Simulation summary

Q: What does HISS give for a sheet of USeO5 (space group P21/m) (2 layers)?
A: The electron affinity χ is 3.40 eV.

Q: What does r2SCAN+SOC give for a neutral Ti self-interstitial in ordered Zr0.5Ti0.5Sb (space group P2_1, #4) (32-atom simulation cell)?
A: The average DOS within approximately ±0.4 eV of the Fermi level is 0.582 states/eV per atom.

Q: What does TM give for an Ag-for-Fe substitution (site 1 of 3) in MnFe6Co7 (space group P2/m, #10) (Ag doping level: 16.7%)?
A: The average DOS within approximately ±0.4 eV of the Fermi level is 0.775 states/eV per atom, the spin polarization near the Fermi level is -39.55 %, the net spin magnetic moment per cell is 28.15 Bohr magnetons and the maximum atom-resolved spin moment is 2.724 Bohr magnetons.

Task: estimate the rVV10 result for a neutral Se self-interstitial in Hf3Sn2Se5Te5 (space group P1, #1) (30-atom simulation cell).
Answer: average DOS within approximately ±0.4 eV of the Fermi level 0.326 states/eV per atom